DFT results

DFT-r2SCAN gives the selenium-boron pair (Se_Si–B_Si) in diamond cubic silicon (Fd-3m) (spin state with total moment 0 μB for defect charge +1 and 1 μB for defect charge 0) (remark: from an extrapolated curve; such barriers missed their lab check, and real ones can be far lower) a classical barrier for electron capture at charge state +1 (configuration-coordinate diagram) of 0.56 eV.